[rVV10] ordered SnS1.5Se0.5 in P-1, +1.6% biaxial strain in the (100) plane: strain-induced change in total energy = 4.659 meV per atom, average of the two in-plane principal stresses (tension taken as positive) = 1.822 GPa
[GGA-PBEsol] RbNaOsO4 in I-4: static dielectric constant = 4.9
[HSE] Zr2Hf4Mg3 in P-1, at 4 GPa: mean atomic volume = 22.0 A^3/atom
[GGA-PBEsol] ordered Mg0.25Cd0.25Zn0.5Se0.5S0.5 in C2, -0.75% biaxial strain in the (001) plane: mean atomic volume = 22.8 A^3/atom
[PET-OMAD-S (machine-learned potential)] ScZnS2 in R-3m: Hill-averaged shear modulus G_H = 42.25 GPa, Young's modulus E in the Hill approximation = 106.8 GPa, elastic stiffness constant C11 = 131.3 GPa, elastic stiffness constant C12 = 48.71 GPa, elastic stiffness constant C13 = 42.50 GPa, elastic stiffness constant C33 = 150.9 GPa
[r²SCAN] VMnGa2 in F-43m: computed VBM–CBM gap = 0.00 eV
[WC] Zn3RuCa2 in R-3m: computed VBM–CBM gap = 0.00 eV
[GGA-PBEsol] ordered W0.75Mo0.25 in P4/mmm (remark: without LO-TO splitting): highest-frequency Γ mode without LO–TO splitting = 247 cm-1